First-principles data

[r2SCAN meta-GGA] Zr6Fe2Zn in Immm, orthorhombic: states at the Fermi level = 0.76 per eV per atom